First-principles data

formula, space group, case, method, remark, result
hexagonal La2O3, "P-3m1, No. 164", pair made of silicon replacing lanthanum and fluorine replacing oxygen, HSE06 hybrid DFT, -, association energy for F_O[+] + Si_La[+] → (F_O–Si_La)[2+] (isolated defects minus complex) 0.23 eV; association energy for F_O[+] + Si_La[-] → (F_O–Si_La)[0] (isolated defects minus complex) 0.43 eV
monoclinic ZrO2, "P21/c, No. 14", pair made of magnesium replacing zirconium and fluorine replacing oxygen, HSE06 hybrid DFT, the host may rearrange around F_O–Mg_Zr(+1); shallow levels aren't counted, most positive stable charge state 1 e
barium titanium copper arsenide BaTiCuAs2, "I-4m2, No. 119", dilute Al solute, r2SCAN meta-GGA, it replaces Ti; with a chemical potential of -1.73 eV for the replaced atom, impurity solution energy relative to its pure element -0.90 eV
Sr2ZnN2, I4/mmm, Sr on Zn's site, r2SCAN with HSE06 band edges, -, no. of unpaired electrons for defect charge +1 1; no. of unpaired electrons for defect charge 0 0.00
La3ONS2, C2/m, "S vacancy, site 4i at 0.37 0 0.52, in the growth that favours it most", r2SCAN with HSE06 band edges, further charges may be stable, defect formation energy at mid-gap -0.41 eV
yttrium copper selenide YCuSe2, "C2/m, No. 12", "selenium monovacancy, 4i Wyckoff site with reduced coordinates (0.38, 0, 0.71)", r2SCAN with HSE06 band edges, further charges may be stable, (2+/0) charge transition level above the VBM 0.79 eV; (2+/0) charge transition level below the CBM 1.18 eV
CH4LiN3, P21/c, -, HSE06 hybrid DFT, -, calculated electronic band gap of a single layer 4.22 eV
Ni3(O2)4, "R-3, No. 148", -, r2SCAN meta-GGA, -, net spin moment 0.11 μB per atom
Hf2Au intermetallic, "I4/mmm, No. 139", "(1 0 3)-oriented surface, top layer Hf2Au, then Hf2Au", r2SCAN meta-GGA, -, isotropic surface stress f (tensile positive) 2.5 N/m
NiO2, P63mc, -, r2SCAN+U+rVV10, -, atomic volume 9.6 Å³/atom
bismuth tungsten oxide Bi2WO6, "C2/m, No. 12", "(0 1 0)-oriented surface, top layer Bi2WO6, then Bi2WO6, from the bulk band edges", r2SCAN meta-GGA, -, ionization potential 6.62 eV
arsenopyrite-type RuSbTe, "P21/c, No. 14", "(1 0 0)-oriented surface, top layer Te, then Ru, from the bulk band edges", HSE06 hybrid DFT, -, electron affinity χ 4.75 eV
olivine-type NaHoGeO4, -, "(1 0 1)-oriented surface, top layer a half layer of Na, then 3 O, from the bulk band edges", HSE06 hybrid DFT, 4f levels left out, ionization potential 6.31 eV
SnWO4, P213, "(201) surface, ending in O over O, Sn (out of SnO), O (out of SnO) and SnW", r2SCAN meta-GGA, -, surface energy σ 0.24 J/m^2
stannite Cu2ZnSnS4, -, nitrogen replacing sulfur, r2SCAN with HSE06 band edges, further charges may be stable, no. of unpaired electrons for defect charge 0 1; no. of unpaired electrons for defect charge -1 0.00
LaC6N9, Cmcm, "(021) surface, ending in N over 2 C, 2 N, N and 2 C", r2SCAN meta-GGA, -, displacement of surface nitrogen atoms away from the middle of the slab -0.24 Å
niobium iridium indium antimonide Nb2Ir2InSb, "I-42d, No. 122", "(1 0 1)-oriented surface, top layer Ir, then NbSb, from the bulk band edges", HSE06 hybrid DFT, -, electron affinity χ 3.59 eV
wurtzite ZnO, -, pair made of silicon replacing zinc and magnesium replacing zinc, r2SCAN meta-GGA, -, "lowest obtained energy ΔE_min at 4.56 Å defect spacing and charge +2, measured from the closest-pair configuration -0.04 eV"
TiGe2O6, C2/c, "(11-1) surface, ending in O over Ge, from the bulk band edges", r2SCAN meta-GGA, -, electron affinity χ 4.74 eV
AlPSe3S, P1, "(021) surface, ending in SeS over AlP, from the bulk band edges", r2SCAN+rVV10, -, electron affinity χ 5.10 eV
calcium titanium nitride Ca4TiN4, "P-1, No. 2", titanium monovacancy, r2SCAN with HSE06 band edges, -, 0–0 transition energy for electron capture starting from charge state +2 1.44 eV; Franck-Condon shift dFC for capture of an electron by a center of charge +2 0.49 eV; average phonon energy ⟨ħω⟩ for electron trapping at a defect of charge +2 43 meV; lower-bound estimate of the Huang–Rhys parameter S for electron trapping in charge state +2 11.5; classical ΔEb for nonradiative electron capture at charge +2 0.45 eV; emission peak energy for radiative electron capture in charge state +2 0.95 eV
La3Mo4O16F, P-1, S on F's site, r2SCAN with HSE06 band edges, further charges may be stable, (3+/+) charge transition level above the VBM 2.63 eV; (3+/+) charge transition level below the CBM 2.46 eV; (+/-) charge transition level above the VBM 3.10 eV; (+/-) charge transition level below the CBM 1.99 eV
CuMnTeO6, "P42nm, No. 102", "(1 0 0)-oriented surface, top layer 3 O, then CuMnTe", r2SCAN meta-GGA, -, surface energy σ 1.10 J/m^2
Cu0.125Ag0.875GaS2, "I-42d, No. 122", random alloy, r2SCAN meta-GGA, -, energy of mixing 5.9 meV/atom; mixing enthalpy interaction parameter 0.216 eV per shared site; ρ 4.64 g cm⁻³; volume expansion relative to Vegard's rule -0.1 %
RbIO4, "I41/a, No. 88", chlorine replacing oxygen, r2SCAN with HSE06 band edges, -, emission bandwidth at 300 K for hole capture by a center of charge 0 0.72 eV
platinum telluride Pt2Te3, "R-3m, No. 166", dilute Cu solute, r2SCAN+rVV10, it replaces Pt, solution energy referenced to the solute chemical potential at saturation 0.89 eV; ΔV -2.9 Å³ per solute atom
black dioptase (CuSiO3), "R-3, No. 148", "(10-11)-oriented surface, top layer Cu, then 2 O, from the bulk band edges", HSE06 hybrid DFT, -, electron affinity χ 3.31 eV
BaAu2SiSe4, "I222, No. 23", "(0 0 1)-oriented surface, top layer Au, then 2 Se, from the bulk band edges", r2SCAN+rVV10, -, ionization potential 4.89 eV
ZrNb3(PO4)6, "R3, No. 146", "(10-14)-oriented surface, top layer 2 O, then 2 P, from the bulk band edges", r2SCAN meta-GGA, -, electron affinity χ 5.52 eV
iron indium oxide Fe2InO4, "P2/c, No. 13", "(2 0 -1)-oriented surface, top layer O, then Fe, O, O, In, O, Fe and O", r2SCAN meta-GGA, -, displacement of surface oxygen atoms away from the middle of the slab -0.28 Å
Zr2ON2, "P1, No. 1", "oxygen-on-nitrogen antisite defect, Wyckoff position 1a (0.49, 0.8, 0.52)", HSE06 hybrid DFT, -, (+/0) charge transition level above the VBM 2.64 eV; (+/0) charge transition level below the CBM 0.01 eV
zirconium sulfide ZrS3, "P21/m, No. 11", "(1 0 1)-oriented surface, top layer S, then ZrS, S and S, from the bulk band edges", r2SCAN+rVV10, -, ionization potential 6.00 eV